Simulation summary

- CdGeN2 [R-3m]: DFT-PBEsol K_0 189 GPa
- rhombohedral copper scandium oxide: PET-OMat-S (machine-learned potential) K_0 137 GPa
- GaBP2 [P3m1], +1% biaxial strain in the (0001) plane: DFT-PBEsol K_0 105 GPa
- BInN₂ [P4̄m2]: PET-MAD-S 1.6 (machine-learned potential) K_0 221 GPa
- rock-salt NaF [Fm-3m]: DFT-PBEsol K_0 49 GPa [measured: bulk modulus = 46.5 GPa (rocksalt, 293 K)]
- Ni2GeSi [Pmm2]: DFT-PBEsol K_0 172 GPa
- titanium(III) nitride, at p = 7.5 GPa: DFT-PBEsol K_0 334 GPa [measured: TiN (Fm-3m) at ambient pressure: bulk modulus = 292 GPa]
- hexagonal zinc metatitanate: PET-OMAD-S (machine-learned potential) K_0 184 GPa